At the PET-OMAD-S+D3(BJ) (machine-learned potential) level, ScGaAl4N6 [Cm, No. 8] shows a ΔHf of -1.41 eV atom⁻¹. At the PBE level, TiNiSi4 [R-3m, No. 166] (remark: doubtful: it includes the strain energy of another functional's geometry) shows a ΔHf of -0.33 eV atom⁻¹. According to MACE-MPA-0 (machine-learned potential), ZrS2 [I4_1/amd, No. 141] has a ΔHf of -1.42 eV atom⁻¹. When ZrS2 (hexagonal, P-3m1) is measured, the formation enthalpy is -577.4 kJ/mol (298 K). According to PBE, LuZnTlC2 [P-4m2, No. 115] has a ΔHf of 0.77 eV atom⁻¹. At the SevenNet-0 (machine-learned potential) level, Al2O3 [R-3] shows a ΔHf of -2.99 eV atom⁻¹. Experimentally, Al2O3 (rhombohedral, R-3c) has a formation enthalpy of -1675.7 kJ/mol (298 K). At the WC level, Hf3N4 [Fd-3m] shows a ΔHf of -1.69 eV atom⁻¹. At the PBEsol+D3(BJ) level, In3GaP4 [Pm] (remark: doubtful: it includes the strain energy of another functional's geometry) shows a ΔHf of -0.17 eV atom⁻¹. At the r2SCAN level, Ru2Ni2SiGe3 [Pm, No. 6] (remark: doubtful: it includes the strain energy of another functional's geometry) shows a ΔHf of -0.35 eV atom⁻¹. According to PBE+U, Cr7CdO12 [Im-3, No. 204] has a ΔHf of -2.04 eV atom⁻¹. According to SevenNet-l3i5 (machine-learned potential), ScB2N3 [C2/m, No. 12] (remark: doubtful: it includes the strain energy of another functional's geometry) has a ΔHf of -1.00 eV atom⁻¹. According to r2SCAN, Au2Ge2Se5 [P-3m1, No. 164] (remark: doubtful: it includes the strain energy of another functional's geometry) has a ΔHf of -0.01 eV atom⁻¹. At the PET-OMat-S (machine-learned potential) level, CsCaBr3 [P63/mmc] shows a ΔHf of -2.11 eV atom⁻¹. At the PBE level, Fe2CoNiB2 [Pma2, No. 28] (remark: doubtful: it includes the strain energy of another functional's geometry) shows a ΔHf of -0.21 eV atom⁻¹. According to PBEsol+D3(BJ), PbSnSb2 [R3m, No. 160] (remark: doubtful: it includes the strain energy of another functional's geometry) has a ΔHf of 0.26 eV atom⁻¹. According to PBEsol+D3, NaLiP2Se4 [Cm] (remark: doubtful: it includes the strain energy of another functional's geometry) has a ΔHf of -0.52 eV atom⁻¹. At the LDA level, Pb2HfNbO6 [P4/mmm] shows a ΔHf of -2.62 eV atom⁻¹.